Task: estimate the r2SCAN+U result for LiCo2P3O10 in P21/m, #11.
Answer: net moment 0.0 μB/atom

Task: estimate the r2SCAN result for V3WS6 in P6322, #182.
Answer: largest spin moment within a sphere 0.83 μB and best other order less best altermagnet -12 meV per magnetic atom

Q: What does r2SCAN give for Y2RuPt3Ge4 in P-4m2, #115?
A: The shear modulus is 50.6 GPa, the Young's modulus is 137 GPa, the Poisson ratio is 0.35, the density is 10.6 g/cm³, the hydrostatic bulk modulus is 153 GPa and the universal anisotropy index is 0.26.

Q: What does r2SCAN give for La2Au3Zn4Al in P-4m2, #115?
A: The mean Bader charge (La) is 1.63 e, the mean Bader charge (Au) is -1.26 e, the mean Bader charge (Zn) is -0.06 e and the mean Bader charge (Al) is 0.77 e.

Q: What does r2SCAN give for CoIrSb6 in C2/m, #12?
A: The mean Bader charge (Co) is -0.21 e, the mean Bader charge (Ir) is -0.88 e and the mean Bader charge (Sb) is 0.18 e.

Q: What does r2SCAN give for Y6AgAl5 in Cmmm?
A: The resistivity times mean free path along worst axis is 28.4 ×10⁻¹⁶ Ω m².

Task: estimate the r2SCAN+rVV10 result for C7H7I2N in Pbcn.
Answer: nearest neighbours (C–H) 1.09 Å, nearest neighbours (C–N) 1.32 Å, nearest neighbours (C–C) 1.39 Å and nearest neighbours (C–I) 2.12 Å

Q: What does r2SCAN give for Zr2FeCo3 in P63/mmc, #194?
A: The bulk modulus is 152 GPa.